First-principles data

Within DFT-r2SCAN, hexagonal BaF₂ is found to have a computed VBM–CBM gap of 6.7 eV. When BaF2 (Fm-3m) is measured, the band gap is 10.59 eV.